DFT results

With HISS, we obtain for the (101) surface of PdAgSn4 (P4/mmm) (7.6 Å film) a computed band gap Eg of 0.00 eV.
With HSE12s, we obtain for the (311) surface of BaBi3 (Pm-3m) (9.1 Å film) a computed band gap Eg of 0.00 eV.
Calculations on a (100)-oriented surface of Sc3Pt2Al (Immm) (5.3 Å thick film) with HISS+SOC yield a computed band gap Eg of 0.00 eV.
With TM, we obtain for the (010) surface of AlBN2 (Pc) (5.6 Å film) a computed band gap Eg of 2.60 eV.
Calculations on a (100)-oriented surface of MgLaPt (P4/nmm) (6.3 Å thick film) with HSE06 yield a computed band gap Eg of 0.00 eV.
With MS-PBEl, we obtain for Na2CdSTe (P3m1) a computed band gap Eg of 1.67 eV.
With AK13, we obtain for KRbLi2Te2 (P4mm) a computed band gap Eg of 5.07 eV.
Calculations on Cd3HgSe4 (Amm2) with PBEsol (remark: doubtful: the gap is so narrow that the bands may be crossed or inverted) yield a computed band gap Eg of 0.02 eV.